DFT results

Task: estimate the DD-PBE0 on HSE06 geometries result for a vacancy–S defect pair (V_Ga–S_P) in GaP (charge 0, spin 1, about C3v symmetry, nucleus: S with 3 Ga at 2.35 Å, part of the defect, 3.81 Å from the atom with the most spin).
Answer: ³³S nuclear quadrupole coupling constant 17.0 MHz and N↑ − N↓ in the atom's Voronoi cell 0.009 electrons

Task: estimate the r2SCAN on HSE06 geometries result for Ga on Si's site next to S on O's site in α-quartz SiO2 [P3221] (charge +2, spin 1/2, about C1 symmetry, nucleus: S with 1 O at 1.58 Å and 1 Si at 2.35 Å, part of the defect and with the most spin) (remark: the sign means little, as η is near 1).
Answer: ³³S nuclear quadrupole coupling constant -36.0 MHz

Task: estimate the PBEsol on HSE06 geometries result for Ca on Al's site next to S on N's site in wurtzite AlN [P63mc] (charge +1, spin 1/2, about Cs symmetry, nucleus: S with 3 Al at 2.18 to 2.19 Å and 1 Ca at 2.47 Å, part of the defect, 3.52 Å from the atom with the most spin).
Answer: ³³S nuclear quadrupole coupling constant 7.33 MHz and N↑ − N↓ in the atom's Voronoi cell 0.002 electrons

Task: estimate the HSE06 hybrid DFT result for Cu on Zn's site next to S on O's site in wurtzite ZnO [P63mc] (charge 0, spin 1/2, about Cs symmetry, nucleus: S with 1 Cu at 2.22 Å and 3 Zn at 2.25 to 2.26 Å, part of the defect, 2.22 Å from the atom with the most spin).
Answer: ³³S nuclear quadrupole coupling constant -6.86 MHz, η 0.11, N↑ − N↓ in the atom's Voronoi cell 0.117 electrons, s-orbital spin population in the atom's PAW sphere 0.008 electrons, p-orbital spin population in the atom's PAW sphere 0.074 electrons and d contribution to the site's PAW-sphere spin magnetisation -0.001 electrons